Calculated properties

Calculations on an O atom (bonded to 1 In, 1 Ga and 2 Zn at 1.86 to 2.16 Å) in amorphous phase of In-Ga-Zn-O with 5:1:3 cation stoichiometry (non-defective cell, melt-quench realization 5) with r2SCAN (remark: such values missed their lab check; a learned potential made the glass) yield a C_Q(¹⁷O) of -2.06 MHz and an EFG asymmetry parameter η of 0.72.
With CCSD(T)//ωB97X-D3(BJ), we obtain for the protonolysis reaction SiCl(NH$_2$)$_3$(g) + NH$_3$(g) → Si(NH$_2$)$_4$(g) + HCl(g) a ΔH$_r$(T = 298 K) of 38.1 kJ/mol.
With r2SCAN, we obtain for a Zn atom (bonded to 4 O at 1.95 to 2.07 Å) in amorphous Ga-Zn-O with Ga:Zn = 1:5 (non-defective cell, melt-quench realization 6) (remark: such values missed their lab check; a learned potential made the glass) a ⁶⁷Zn NQCC (C_Q) of 16.6 MHz and an EFG asymmetry parameter η of 0.63.
Calculations on an O atom (bonded to 3 In and 1 Zn; 2.77 Å from the defect) at interstitial H (charge -1; as H on metal; nearest metals Zn at 1.9 Å, In at 2.0 Å, Zn at 2.1 Å, Zn at 2.8 Å and In at 3.3 Å) in amorphous In-Zn-O with In:Zn = 2:1 with HSE06 on r2SCAN geometries (remark: such values missed their lab check; a learned potential made the glass; usually not the lowest form at this charge) yield a C_Q(¹⁷O) of 2.51 MHz.
Calculations on (CH$_3$)$_3$CNH$_2$* → CH$_3$C(CH$_2$)(CH$_3$)NH$_2$* + H* on Rh(111) precovered with 3.0 PF$_3$/nm² (supercell area of 1.01 nm²) with harmonic transition-state theory on r2SCAN+rVV10//rev-vdW-DF2 (remark: the same calculation in rev-vdW-DF2 missed its lab check on clean surfaces' barriers; any barrier to entering the layer is left out; the slab's lower magnetic state isn't used; may be too fast, as any rise to the separated fragments isn't counted) yield a decadic logarithm of the reactive sticking coefficient at 300 °C in the absence of blocking by the layer of 0.0.
Calculations on the La–N complex (LaZr–NO) in zircon (ZrSiO$_4$) (charge +1, spin 1/2, about C1 symmetry, nucleus: Zr with 7 O at 2.04 to 2.50 Å and 1 N at 2.26 Å, 2.26 Å from the atom with the most spin) with r2SCAN on HSE06 geometries (remark: a lower, rearranged state exists; the isotropic part is numerically unsure by about 3 MHz; the isotropic part lacks core polarization; in a test radical the isotropic part was over 25% off the all-electron value) yield an a$_{iso}$(⁹¹Zr) of 8.28 MHz.
Calculations on an O dangling bond (backed by one Al) with added H near the interface of amorphous Al2O3 on monolayer MoS2 (a-Al$_2$O$_3$ side of interface 2, d = 0.3 Å) with HISS (remark: one site in one model; includes a wider rearrangement of the stack; a lower structure may be missing; a form with H as a separate proton is probably lower; not checked against measurements) yield a ΔE$_b$ (positive if bound) vs. a free H atom, E$_F$ = E$_v$ of monolayer MoS$_2$ of 3.11 eV.
With ωB97M-V//ωB97X-D3(BJ), we obtain for the gas-phase dissociative electron attachment e⁻ + La(NH2)(NEtMe)2 → La(NEtMe)2 + NH2⁻ (remark: not checked against measurements) a thermodynamic energy threshold E$_{thr}$ at 0 K of 3.45 eV.